## SnH6S2Cl6 (No. 150), (01-12) facet
r2SCAN+rVV10 results
remark: perhaps lowered by a distortion
surface energy: 0.11 J/m2

## ordered GaSe0.5S0.5 (No. 156), (11-20) facet
r2SCAN+rVV10 results
surface energy: 0.44 J/m2

## SrGa2S4 (strontium thiogallate) (No. 66), (0 1 1) facet
DFT-r2SCAN results
surface energy: 0.29 J/m2

## BaSnGe3O9 (No. 188), (10-10) facet
DFT-r2SCAN results
remark: may be polar
surface energy: 1.35 J/m2

## Sc2Ni4Ga3 (No. 64), (1 1 0) facet, no spin
DFT-r2SCAN results
surface energy: 1.57 J/m2

## Sr2BiVO6 (Cmc21), (130) surface
DFT-r2SCAN results
surface energy: 0.55 J/m2

## CuAu-ordered Ga0.5Al0.5As (No. 115), (1 0 0) facet
DFT-r2SCAN results
surface energy: 0.79 J/m2

## TlFeMo2O8 (No. 164), (0001) facet
DFT-r2SCAN results
surface energy: 0.19 J/m2

## Sc6MgIr5 (Immm), (015) surface
DFT-r2SCAN results
surface energy: 1.62 J/m2

## Li2SiSe3 (No. 36), (1 1 0) facet
r2SCAN+D4 results
surface energy: 0.41 J/m2

## Pt2AuPb4 (No. 166), (11-20) facet
DFT-r2SCAN results
surface energy: 0.63 J/m2

## MoCr3 (No. 63), (1 0 0) facet
DFT-r2SCAN results
surface energy: 2.67 J/m2

## Rb3Se2S (No. 189), (10-10) facet
r2SCAN+rVV10 results
surface energy: 0.39 J/m2

## LaBiTe (No. 62), (2 1 0) facet
r2SCAN+rVV10 results
surface energy: 0.78 J/m2

## chalcopyrite CdSiSb2, (1 1 0) facet
r2SCAN+rVV10 results
surface energy: 0.62 J/m2

## CaGe2O5 (Pbam), (111) surface
DFT-r2SCAN results
surface energy: 1.27 J/m2

## La3As2Cl (No. 71), (1 0 3) facet
DFT-r2SCAN results
surface energy: 0.64 J/m2

## Bi8S3 (No. 166), (01-18) facet
r2SCAN+D4 results
surface energy: 0.47 J/m2

## antiperovskite Ni3InN, (1 0 0) facet, no spin
DFT-r2SCAN results
surface energy: 1.29 J/m2

## NbRh7 (No. 225), (1 1 1) facet
DFT-r2SCAN results
surface energy: 2.25 J/m2

## Mg2C3 (Pnnm), (001) surface
DFT-r2SCAN results
surface energy: 1.15 J/m2

## Hg2Zn2TeS3 (C2), (210) surface
r2SCAN+rVV10 results
surface energy: 0.44 J/m2

## Mg2Zr5O12 (No. 2), (1 1 2) facet
r2SCAN+rVV10 results
surface energy: 1.14 J/m2

## Y2PdGa (No. 11), (0 1 2) facet
DFT-r2SCAN results
remark: perhaps lowered by a distortion
surface energy: 1.03 J/m2